{"compound": "AlIn2VO6", "space_group": "R3", "system": "neutral vanadium-on-indium antisite defect (site 2 of 2), 40-atom supercell, elemental reference states", "method": "GGA-PBEsol", "formation energy [eV]": -1.49}
{"compound": "ordered Cd0.625Zn0.375Se", "space_group": "Cm", "system": "neutral interstitial zinc, 32-atom supercell, elemental reference states", "method": "HSE", "remark": "doubtful: it includes the strain energy of another functional's geometry", "formation energy [eV]": 2.05}
{"compound": "Au2RhY", "space_group": "P4/mmm", "system": "neutral rhodium-on-gold antisite defect, 32-atom supercell, elemental reference states", "method": "PET-MAD-S 1.6 (machine-learned potential)", "formation energy [eV]": 0.07}
{"compound": "Sn2Ge4SeTe5", "space_group": "P1", "system": "neutral Sn vacancy (next to 1 Se and 5 Te), 24-atom cell, from the pure elements", "method": "HSE", "remark": "doubtful: it includes the strain energy of another functional's geometry", "formation energy [eV]": 0.42}
{"compound": "HfPdNiAl", "space_group": "P-6m2", "system": "neutral Ni-on-Pd antisite, 32-atom cell, from the pure elements", "method": "r2SCAN+rVV10", "formation energy [eV]": 0.38}
{"compound": "BiInMg14", "space_group": "P4/mmm", "system": "neutral indium-on-magnesium antisite defect (site 3 of 5), 32-atom supercell, elemental reference states", "method": "AM05", "remark": "doubtful: it includes the strain energy of another functional's geometry", "formation energy [eV]": 0.01}
{"compound": "Zn6Au3La2", "space_group": "P31m", "system": "neutral vacancy on the lanthanum sublattice, 33-atom supercell, elemental reference states", "method": "HSE", "remark": "doubtful: it includes the strain energy of another functional's geometry", "formation energy [eV]": 3.27}
{"compound": "SrLaGa2", "space_group": "P-1", "system": "neutral Sr interstitial, 32-atom cell, from the pure elements", "method": "SOGGA", "remark": "doubtful: it includes the strain energy of another functional's geometry", "formation energy [eV]": 1.52}
{"compound": "GaIn2Sb3", "space_group": "P21", "system": "neutral oxygen in an interstitial position, 24-atom supercell, elemental reference states", "method": "MACE-MPA-0 (machine-learned potential)", "formation energy [eV]": -1.29}
{"compound": "ordered Ge0.5Si0.5O2", "space_group": "Pmmm", "system": "neutral vacancy on the oxygen sublattice (next to 3 Si), 48-atom supercell, elemental reference states", "method": "SCAN+rVV10", "remark": "doubtful: it includes the strain energy of another functional's geometry", "formation energy [eV]": 7.09}
{"compound": "ordered In0.75Ga0.25As0.875Sb0.125", "space_group": "Cm", "system": "neutral antimony-on-indium antisite defect (site 3 of 6), 48-atom supercell, elemental reference states", "method": "LDA", "remark": "doubtful: it includes the strain energy of another functional's geometry", "formation energy [eV]": 1.82}
{"compound": "In7P5Sb2", "space_group": "R3m", "system": "neutral P vacancy (site 5 of 5), 42-atom cell, from the pure elements", "method": "r²SCAN", "formation energy [eV]": 2.28}
{"compound": "NbTi2C2N", "space_group": "I4mm", "system": "neutral vacancy on the titanium sublattice (next to 5 C and 1 N), 30-atom supercell, elemental reference states", "method": "PET-OMat-S (machine-learned potential)", "formation energy [eV]": 5.66}
{"compound": "ordered Ge0.4Si0.6", "space_group": "I-4m2", "system": "neutral vacancy on the silicon sublattice (site 2 of 3), supercell of 30 atoms, under germanium-rich conditions", "method": "AM05", "remark": "doubtful: it includes the strain energy of another functional's geometry", "formation energy [eV]": 3.48}
{"compound": "AlAg2Pd2", "space_group": "I4/mmm", "system": "neutral vacancy on the palladium sublattice, 25-atom supercell, elemental reference states", "method": "HSE", "remark": "doubtful: it includes the strain energy of another functional's geometry", "formation energy [eV]": 2.04}
{"compound": "Sc2ZrAl5", "space_group": "I4/mmm", "system": "neutral Zr vacancy, 32-atom cell, from the pure elements", "method": "r2SCAN+SOC", "remark": "doubtful: it includes the strain energy of another functional's geometry", "formation energy [eV]": 3.04}
{"compound": "Pt3SSe2Te3", "space_group": "Cm", "system": "neutral selenium-on-tellurium antisite defect (site 1 of 3), 27-atom supercell, elemental reference states", "method": "LDA", "remark": "doubtful: it includes the strain energy of another functional's geometry", "formation energy [eV]": 0.00}
{"compound": "Al4Cu2NiRh", "space_group": "Amm2", "system": "neutral vacancy on the aluminum sublattice (site 2 of 2), 32-atom supercell, elemental reference states", "method": "MACE-MPA-0 (machine-learned potential)", "formation energy [eV]": 1.61}
{"compound": "Hf2Pt2S3Se5", "system": "neutral Se vacancy (site 2 of 3) in a sheet, 36-atom cell, from the pure elements", "method": "LDA", "remark": "doubtful: it includes the strain energy of another functional's geometry", "formation energy [eV]": 1.27}
{"compound": "BiInO4", "space_group": "P2/c", "system": "neutral vacancy on the oxygen sublattice (next to 2 Bi and 1 In), 24-atom supercell, elemental reference states", "method": "rMS-RPBEl", "remark": "doubtful: it includes the strain energy of another functional's geometry", "formation energy [eV]": 1.46}
{"compound": "Al3RhNb2", "space_group": "P63/mmc", "system": "neutral niobium-on-aluminum antisite defect, 36-atom supercell, elemental reference states", "method": "MACE-MPA-0 (machine-learned potential)", "formation energy [eV]": 1.38}
{"compound": "CaPd3Ge2", "space_group": "P63/mmc", "system": "neutral Pd vacancy (7-fold site), 36-atom cell, from the pure elements", "method": "PET-OMAD-S (machine-learned potential)", "formation energy [eV]": 1.32}
{"compound": "Co8HfMg3", "space_group": "P3m1", "system": "neutral vacancy on the magnesium sublattice (next to 12 Co and 4 Mg), 36-atom supercell, elemental reference states", "method": "GGA-PBEsol", "formation energy [eV]": 2.50}
{"compound": "Rb3FrTe2", "space_group": "P-4m2", "system": "neutral vacancy on the tellurium sublattice, 24-atom supercell, elemental reference states", "method": "LDA", "remark": "doubtful: it includes the strain energy of another functional's geometry", "formation energy [eV]": 3.26}
{"compound": "Ga2NP", "space_group": "Cm", "system": "neutral lithium in an interstitial position, 24-atom supercell, elemental reference states", "method": "MACE-MPA-0 (machine-learned potential)", "formation energy [eV]": -0.40}
{"compound": "Ti3Ta3C4Si2", "space_group": "P-3m1", "system": "neutral Si vacancy, 48-atom cell, from the pure elements", "method": "SevenNet-l3i5 (machine-learned potential)", "formation energy [eV]": 1.77}
{"compound": "TlPt5P", "space_group": "P4/mmm", "system": "neutral thallium-on-phosphorus antisite defect, 28-atom supercell, elemental reference states", "method": "HSE", "remark": "doubtful: it includes the strain energy of another functional's geometry", "formation energy [eV]": 3.33}
{"compound": "HfZnN2", "space_group": "I-42d", "system": "neutral vacancy on the nitrogen sublattice, 32-atom supercell, elemental reference states", "method": "r2SCAN+rVV10", "remark": "doubtful: it includes the strain energy of another functional's geometry", "formation energy [eV]": 4.07}
{"compound": "ScTiCu4GaAl", "space_group": "P4/mmm", "system": "neutral Ga-on-Al antisite, 32-atom cell, from the pure elements", "method": "LDA", "remark": "doubtful: it includes the strain energy of another functional's geometry", "formation energy [eV]": 0.23}
{"compound": "VNCl4", "space_group": "P-1", "system": "neutral interstitial nitrogen, 36-atom supercell, elemental reference states", "method": "rVV10", "formation energy [eV]": 0.76}
{"compound": "ordered In0.5Al0.5N", "space_group": "P3m1", "system": "neutral vacancy on the nitrogen sublattice (next to 3 Al and 1 In), 36-atom supercell, elemental reference states", "method": "GGA-PBEsol", "formation energy [eV]": 3.90}
{"compound": "ordered Sn0.125Si0.875", "space_group": "P21/m", "system": "neutral vacancy on the silicon sublattice (site 6 of 7), supercell of 32 atoms, under silicon-rich conditions", "method": "TM", "remark": "doubtful: it includes the strain energy of another functional's geometry", "formation energy [eV]": 2.52}